[Ta(C2H2O3)(OH)4]⁻(aq), octahedral, singlet, ligand bound by 1 alcohol O and 1 carboxyl O; ligand, in any protonation state: glycolate
functional: B3LYP-D4/C-PCM with 12 explicit outer waters
mean Ta–O(alcohol) bond length: 1.992 Å
average Ta–O bond distance for coordinated carboxy groups: 2.156 Å
mean Ta–O(hydroxo) distance: 1.979 Å
number of H-bonds donated by the solute to the outer waters: 4
H-bond count with outer waters (solute as acceptor): 8